Calculated properties

crystal & symmetry & case & method & result \\
\hline
LuGa$_3$O$_6$ & Pna2$_1$, #33 & - & r2SCAN & volume 11.0 Å³/atom \\
CaNbO3 & R3c & - & r2SCAN & energy of formation -3.04 eV/atom \\
Li$_2$TaO$_3$(OH) & I$\bar{4}$, #82 & (001) slab & r2SCAN & surface energy 0.49 J/m2 \\
CuP & I4/mmm, #139 & without spin polarization & r2SCAN+rVV10 & energy of formation -0.03 eV/atom \\
orthorhombic Cs2CeF6 & Cmcm & - & HSE06 & calculated least direct gap 4.59 eV \\
SrCu3O4 & P4/mmm & - & r2SCAN+U & density 5.34 g/cm³; energy above competing phases 33 meV/atom \\
Bi$_3$InTe$_6$ & Pm, #6 & - & r2SCAN+rVV10 & calculated band gap 0.21 eV \\
FeCo2Os & Cmcm & - & PBEsol & shear modulus 157 GPa; Young's modulus 400 GPa \\